formula	case	method	remark	Bader atomic charge q(Rh) in the electronic ground state [e]	Q_Bader of Rh (final state, incl. core-hole charge) [e]	initial-state Rh 3d5/2 CLS range over like atoms (max − min) [eV]
pristine Rh(111)	surface Rh atom (bonded to 9 Rh, and to Cl and Nb of the adsorbate; 0.1 Å above the adsorbate-free surface's top heavy atom; one of 2 alike) beside reacted NbCl5 (split into Cl4Nb (on Rh) and Cl (on Rh)), adsorption density 1.01 nm⁻²	r2SCAN on r2SCAN+rVV10 geometries	other products may be lower	-0.03	-0.13	0.06